We ran RPBE on Nb-decorated (21-31) twin boundary in hcp Ru (0.93 nm² per solute atom) (remark: the same calculation in r2SCAN missed its lab check) and found that its lowest segregation energy, referenced to a substitutional site in bulk Ru (negative values favour segregation) is -0.64 eV.